Simulation summary

* SrLi₂Ga in R3̄m, #166: r²SCAN V/N 24 Å3/atom
* Au2O in Pn-3m: r²SCAN Poisson's ratio ν_H in the Hill approximation 0.478, longitudinal sound speed in the polycrystalline material 3.072 km s⁻¹, shear sound speed (polycrystalline) 0.623 km s⁻¹, θ_D from elastic constants 81.46 K
* ordered HgS₀.₂₅Se₀.₂₅Te₀.₅ in P4/mmm, #123: SevenNet-l3i5 (machine-learned potential) incompressibility 50 GPa
* Cd₃SSe₂ in R3, #146, (0001) biaxial strain, ε = +2%: HSE06@PBE calculated min. direct gap 1.482 eV
* GaY₂BN₄ in P3m1, #156: PET-OMAD-S (machine-learned potential) lowest optical phonon frequency at Γ (imaginary shown as negative) -312.4 cm-1
* ordered Hf₀.₇₅Zr₀.₂₅S₂ in C2/m, #12: PBE+D3(BJ) unit-cell parameter a 23.81 Å, b-axis lattice constant 3.611 Å, lattice parameter c 6.245 Å, density 5.661 g/cc, average nearest-neighbor distance ⟨d_NN⟩ 2.537 Å, conventional-cell β 105.2 deg
* NaWO₃ in Pm3̄m, #221: LAK (remark: doubtful) density of electronic states g(E) within roughly 0.2 eV on either side of the Fermi level 0.199 states/eV per atom
* YSc2InN4 in I4/mmm, +6.75% shear strain between [110] and [001]: AM05 strain energy 22.50 meV per atom, shear stress component 8.520 GPa
* CdF₂, nanosheet: r²SCAN conduction-band effective mass 0.54 m_e
* alpha-Sr₂VO₄ in I4/mmm, #139, (110) biaxial strain, ε = -1.5%: r²SCAN density of electronic states g(E) within roughly 0.2 eV on either side of the Fermi level 0.284 states/eV per atom, spin polarization around the Fermi energy 95.16 %, maximum site-projected spin moment 0.985 Bohr magnetons, strain energy 5.843 meV per atom, average in-plane stress (tensile positive) -4.539 GPa
* Cu₃AsSe₄ in I4̄2m, #121, (001) biaxial strain, ε = +2%: revTPSS density of electronic states g(E) within roughly 0.2 eV on either side of the Fermi level 0.298 states/eV per atom
* Hf2ZrTaSe8 in P2/m: r2SCAN+D3(BJ) calculated electronic band gap 0.0 eV
* Mg2PdAl in F-43m: PET-MAD-S 1.6 (machine-learned potential) (remark: without LO-TO splitting) maximum zone-center phonon frequency (no LO-TO splitting) 325 cm-1
* HfWS2Se2, sheet, on the lattice of HfZrS2Se2: HSEsol calculated electronic band gap 0.0 eV
* HfTiBr5Cl3 in P1, +3% biaxial strain in the (001) plane, other dimensions held: PBE+D3(BJ) average nearest-neighbor distance ⟨d_NN⟩ 2.421 Å, min. Cl–1NN distance 2.191 Å, distance from Cl to its farthest first-shell neighbor 2.596 Å
* Bi₂RuFeO₆ in R3, #146, (112̄0) in-plane biaxial strain of -3%, no out-of-plane cell relaxation: GGA-PBEsol calculated electronic band gap 0.0 eV